First-principles data

1. trigonal intermetallic NaLi2GdBi2 (P-3m1): DFT (r2SCAN) theoretical band gap 0.3 eV